{"compound": "W₂RuNi", "system": "film with its surfaces parallel to the (100) planes, ~8 Å thick ({110} of the parent tetragonal lattice)", "method": "vdW-DF-cx", "computed electronic band gap [eV]": 0.00}
{"compound": "(100)-oriented monoclinic CoNiSi₂ surface", "space_group": "P2₁", "system": "4.4 Å thick film", "method": "DFT (PBEsol)", "computed electronic band gap [eV]": 0.00}